[r2SCAN] Cu₅Ni₄ (#139): ρ = 9.28 g/cm^3, signed distance to the hull of all other phases (positive above) = 44 meV atom⁻¹, E_coh = 4.19 eV per atom, total density of states (TDOS) at E_F = 0.59 per eV per atom
[r2SCAN] BaS₄SnZn (#43): E_form = -1.24 eV per atom
[r²SCAN+rVV10] BaMg₂ (#194): total magnetic moment per atom = 0.00 μ_B/atom
[r²SCAN+rVV10] Ga₃Ta₂Zr₃ (#193), (0001) facet: E_vac − E_F = 3.66 eV
[r2SCAN] Ruddlesden-Popper Al₂Ho₂O₇Sr: modulus of rigidity = 121 GPa, Young's modulus = 301 GPa
[r2SCAN] Ir₁₇La₂₇Mg (#1): E_form = -0.69 eV per atom
[r²SCAN+rVV10] Cd₇CrCu₁₆S₁₆Sn₈Te₁₆ (#42), (001) facet: γ_surf = 0.51 J/m2
[HSEsol] As₈BiIn₇S₃₂ (#82): total magnetic moment per atom = 0.00 μ_B/atom
[r2SCAN] GeO₂V (#166): volume per atom = 11.9 Å³/atom
[r2SCAN] B2 ScCu (Pm-3m): total magnetic moment per atom = 0.00 μ_B/atom
[HSE06] O₈P₂Rb₂Zr (#62): calculated energy band gap = 6.60 eV
[r2SCAN] La7LuInAl7O24 (P1): total magnetic moment per atom = 0.00 μ_B/atom
[r2SCAN] Mn6AlGe (Cmmm): maximum atomic magnetic moment μ_max = 3.62 μ_B, magnetization = 0.35 T, magnitude of the spin polarization at the Fermi level = 76 %, energy gain of the FM state over the most stable alternative spin configuration = -158 meV per magnetic atom
[r2SCAN] Pr₃Si₂ (#127) (remark: 4f moments left out): maximum atomic magnetic moment μ_max = 0.13 μ_B, magnetization = 0.06 T, magnitude of the spin polarization at the Fermi level = 32 %, energy gain of the FM state over the most stable alternative spin configuration = 7 meV per magnetic atom
[HSE06] Zn(N3)2 (P21/c): calculated lowest direct bandgap = 5.29 eV
[r²SCAN+U (on a learned potential's structures, which DFT didn't relax again where its forces were small, with any size correction from that potential's own relaxations)] CaLaCrVO6 (Pc) (remark: here with no correction for the supercell's size): 3D percolation barrier for vacancy-mediated O migration = 0.97 eV